Crystal, Space group, Case, Functional, Remark, Energy of formation [eV]
Na3Bi, Fm-3m, "neutral Bi vacancy, 32-atom cell, Bi-rich", LDA, doubtful: it includes the strain energy of another functional's geometry, 2.4
MgCdHgZnTe₄, I4̄, "neutral Cd vacancy defect (Vac_Cd), 32-atom supercell, elemental reference states", PET-OMAD-S (machine-learned potential), -, 2.2
ZrSi5N8, I-4, "neutral O interstitial, 28-atom cell, from the pure elements", SevenNet-l3i5 (machine-learned potential), -, 0.2
O3-NaScO₂, R3̄m, "neutral Sc vacancy defect (Vac_Sc), 28-atom supercell, elemental reference states", rev-vdW-DF2, doubtful: it includes the strain energy of another functional's geometry, 13.1
rutile GeO₂, -, "neutral Ge vacancy defect (Vac_Ge), in the oxygen-rich limit, using a cell of 24 atoms", GGA-PBE, -, 6.2
ThPd4Al8, C2/m, "neutral Th-on-Pd antisite, 26-atom cell, from the pure elements", r²SCAN, -, 5.0
FeTaO₄, P2₁/c, "neutral O interstitial (Oᵢ), 36-atom supercell, elemental reference states", GGA-PBE, doubtful, 1.5
ordered Sn₀.₁₂₅Si₀.₃₇₅Ge₀.₅, R3m, "neutral Sn vacancy defect (Vac_Sn), 32-atom supercell, elemental reference states", MACE-MPA-0 (machine-learned potential), -, 1.1
Cu₂InGaS₄, I4̄, "neutral Ga on the In site (Ga_In), 32-atom supercell, elemental reference states", GGA-PBE, -, -0.3
InFe₃O₆, R3, "neutral Fe vacancy defect (Vac_Fe) (site 1 of 3), 40-atom supercell, elemental reference states", GGA-PBEsol, -, 1.3
Ti₂OSSe, P6̄m2, "neutral Ti vacancy defect (Vac_Ti) (3-fold site), 30-atom supercell, elemental reference states", PET-OMAD-S (machine-learned potential), doubtful: it includes the strain energy of another functional's geometry, 2.1
epsilon-HfH₂, -, "neutral N interstitial (Nᵢ), in the hydrogen-rich limit, using a cell of 24 atoms", r²SCAN, doubtful, 0.0
B2 RuAl, -, "neutral Ru on the Al site (Ru_Al), in the ruthenium-rich limit, using a cell of 32 atoms", SevenNet-l3i5 (machine-learned potential), -, 1.0
ordered Si₂.₅Ge₀.₅N₄, Pm, "neutral N vacancy defect (Vac_N) (site 2 of 8), 28-atom supercell, elemental reference states", r²SCAN, doubtful, 5.6
SnGeSi2O8, Cmmm, "neutral Ge-on-Si antisite, 24-atom cell, from the pure elements", GGA-PBE, -, 2.8
InTe, P6̄m2, "neutral Te vacancy defect (Vac_Te) (site 1 of 2), in the tellurium-rich limit, using a cell of 32 atoms", rev-vdW-DF2, doubtful, 2.2